First-principles data

the interface of In0.375Ga0.625As0.8125Sb0.1875 with Al0.125Ga0.875As0.5625Sb0.4375, strained to InP (001) was studied in HSE06 + spin-orbit coupling, where its conduction band step from In0.375Ga0.625As0.8125Sb0.1875 to Al0.125Ga0.875As0.5625Sb0.4375 equals 0.437 eV, its valence band step from Al0.125Ga0.875As0.5625Sb0.4375 to In0.375Ga0.625As0.8125Sb0.1875 equals -0.0987 eV, its calculated bandgap of In0.375Ga0.625As0.8125Sb0.1875 equals 0.505 eV and its calculated bandgap of Al0.125Ga0.875As0.5625Sb0.4375 equals 0.843 eV. Within r2SCAN+rVV10 with HSE06 band edges, a P4/nmm NaMgAs(001)/F-43m GaAs(110) stack is found to have a valence band step from GaAs to NaMgAs of 0.976 eV and a conduction band step from GaAs to NaMgAs of 1.43 eV. a P63/mmc Mg(10-11)/Fm-3m CaO(100) junction was studied in r2SCAN+rVV10 (remark: this method failed a lab check: work of separation), where its W_sep equals 0.575 J m⁻². Within r2SCAN+rVV10, Fm-3m Pd(111) on Pnma Co2Si(001) is found to have a W_sep of 4.24 J m⁻², a shortest nearest-neighbor distance across the interface of 2.36 angstrom and a junction contact potential of 0.544 eV. BiScHf2O8 (P2) was studied in DFT (r2SCAN), where its mean atomic volume equals 12.4 Å3/atom. Within r2SCAN+rVV10, Rh(001) on Y2Si2O7(110) (thortveitite structure) (remark: this method failed a lab check: a work of adhesion's change between two substrates) is found to have a W_sep of 1.35 J m⁻², a work of adhesion (capped at twice the metal surface energy) of 1.35 J m⁻² and a Young's contact angle of 124 °. Pnma SrHfO3(001) on P21/c LaTaO4(100) was studied in r2SCAN+rVV10 with HSE06 band edges, where its valence band step from LaTaO4 to SrHfO3 equals -0.519 eV and its conduction band step from LaTaO4 to SrHfO3 equals 0.225 eV. a Fm-3m RbF(100)/Fddd Sc2Se3(001) junction, fit 2 was studied in r2SCAN+rVV10, where its W_sep equals 0.676 J m⁻², its shortest nearest-neighbor distance across the interface equals 1.98 angstrom and its interface dipole (ID) equals -2.53 eV. a Fm-3m AgCl(110)/Ia-3 Gd2O3(110) stack was studied in r2SCAN+rVV10 with HSE06 band edges (remark: 4f levels left out), where its valence band step from Gd2O3 to AgCl equals 1.55 eV and its conduction band step from Gd2O3 to AgCl equals -1.49 eV. Within r2SCAN+rVV10, Pnma Co2Si(101) on F-43m ZnS(110) (remark: this method failed a lab check: work of separation) is found to have a W_sep of 1.57 J m⁻². chalcopyrite BeGeAs2 was studied in DD-RSH-CAM with spin-orbit coupling, where its calculated difference between the lowest direct and fundamental band gaps (E_dir − Eg) in DD-RSH-CAM equals 0.38 eV. a P4/nmm BaHCl(101)/P4/nmm BaHBr(101) stack, fit 4 was studied in r2SCAN+rVV10 with HSE06 band edges, where its valence band step from BaHBr to BaHCl equals -0.488 eV and its conduction band step from BaHBr to BaHCl equals -0.134 eV. the interface of GaSb with Al0.25In0.75P, strained to GaAs0.3125Sb0.6875 (001) was studied in HSE06 + spin-orbit coupling, where its conduction band step from GaSb to Al0.25In0.75P equals -0.239 eV, its valence band step from Al0.25In0.75P to GaSb equals 1.12 eV, its calculated bandgap of GaSb equals 0.701 eV and its calculated bandgap of Al0.25In0.75P equals 1.59 eV. GaN covered by amorphous Mg0.7Al0.3O1.15 was studied in r2SCAN with hybrid band edges (remark: a learned potential made the glass), where its valence band offset (barrier for holes) equals 1.50 eV. an Im-3m Mo(100)/Pnma NiSi(111) junction, fit 4 was studied in r2SCAN+rVV10, where its W_sep equals 4.73 J m⁻², its shortest nearest-neighbor distance across the interface equals 2.30 angstrom and its junction contact potential equals -0.421 eV. Within r2SCAN+rVV10, a P63mc PbI2(0001) [4H polytype]/Pnma PbCl2(001) junction is found to have a W_sep of 0.245 J m⁻², a shortest nearest-neighbor distance across the interface of 3.68 angstrom and an interface dipole (ID) of -0.214 eV. Within r2SCAN+rVV10, Pt(001)/bixbyite-type Sc2O3(110) is found to have an interface distance d_int of 2.08 angstrom. Within DFT (r2SCAN), SrAlGeN3 (P21) is found to have an enthalpy of formation of -1.03 eV/atom. Within DFT (r2SCAN), a CoSi contact to Si(111) is found to have an interfacial energy γ of 1.52 J m⁻². Within r2SCAN+rVV10, a P63/mmc Ti3Al(0001)/F-43m GaAs(110) junction (remark: this method failed a lab check: work of separation) is found to have a W_sep of 2.44 J m⁻². Within r2SCAN+rVV10, a P42/mnm RuO2(110)/P42/mnm ZnF2(110) junction is found to have a shortest nearest-neighbor distance across the interface of 1.98 angstrom and an interface dipole (ID) of -1.22 eV. Within r2SCAN+rVV10, P-3m1 SnS2(0001) on I41/amd TaBO4(100) is found to have a W_sep of 0.317 J m⁻², a shortest nearest-neighbor distance across the interface of 3.08 angstrom and an interface dipole (ID) of -0.0207 eV. P-62m Pt2Ge(10-11) on Fm-3m CaO(100) was studied in r2SCAN+rVV10, where its shortest nearest-neighbor distance across the interface equals 2.14 angstrom and its interface dipole (ID) equals 2.15 eV. Within r2SCAN+rVV10, a Fm-3m Au(111)/Pm-3m CsBr(110) junction is found to have a shortest nearest-neighbor distance across the interface of 3.15 angstrom and an interface dipole (ID) of 1.39 eV. Within DFT (r2SCAN), a PtGe2 contact to InGaAs2(001) is found to have an interfacial energy γ of 0.823 J m⁻². a Fm-3m NaBr(100)/Fm-3m CaTe(100) stack was studied in r2SCAN+rVV10 with HSE06 band edges, where its valence band step from CaTe to NaBr equals -2.87 eV and its conduction band step from CaTe to NaBr equals 0.441 eV. Fm-3m KF(100) on Pna21 CdP2(100) was studied in r2SCAN+rVV10, where its W_sep equals 0.423 J m⁻², its shortest nearest-neighbor distance across the interface equals 2.38 angstrom and its interface dipole (ID) equals -1.64 eV. Within r2SCAN+rVV10, an I4/mmm In(001)/F-43m AgI(100) junction (remark: this method failed a lab check: work of separation) is found to have a W_sep of 0.477 J m⁻². a Fm-3m HfC(100)/Fm-3m CaO(100) junction was studied in r2SCAN+rVV10 (remark: this method failed a lab check: work of separation), where its W_sep equals 2.38 J m⁻². Within r2SCAN+rVV10, a Fm-3m KBr(100)/R-3m KNdTe2(10-14) junction is found to have a W_sep of 0.490 J m⁻², a shortest nearest-neighbor distance across the interface of 3.19 angstrom and an interface dipole (ID) of -1.21 eV. a R-3m LiPb(11-20)/Fm-3m MgO(100) junction was studied in r2SCAN+rVV10 (remark: this method failed a lab check: work of separation), where its W_sep equals 0.540 J m⁻². Within r2SCAN+rVV10 with HSE06 band edges, a PtTeSe/WTe2 van der Waals heterostructure (remark: this method failed a lab check: barrier for holes) is found to have a valence band step from PtTeSe to WTe2 of 0.680 eV.